Q: What does r2SCAN on HSE06 geometries give for the Sn<sub>C</sub>-V<sub>C</sub> complex in diamond (carbon) (charge -1, spin 1/2, about C2h symmetry, nucleus: C with 3 C at 1.51 to 1.52 Å and 1 Sn at 2.09 Å, with the most spin, mean of 4 alike) (remark: in a test radical the isotropic part was over 25% off the all-electron value)?
A: The isotropic ¹³C hyperfine coupling a is 71.2 MHz and the axial ¹³C hyperfine coupling b (A∥ = a + 2b) is 22.5 MHz.

Q: What does r2SCAN on HSE06 geometries give for the Si<sub>C</sub>-Ti<sub>Si</sub> complex in 4H-silicon carbide (4H polytype, charge +3, spin 1/2, on the quasi-cubic site of C and the quasi-cubic site of Si, about Cs symmetry, nucleus: C with 4 Si at 1.88 to 1.91 Å, 3.21 Å from the atom with the most spin, mean of 2 alike) (remark: the ground state is unsure; in a test radical the isotropic part was over 25% off the all-electron value)?
A: The isotropic ¹³C hyperfine coupling a is 39.3 MHz and the axial ¹³C hyperfine coupling b (A∥ = a + 2b) is 5.79 MHz.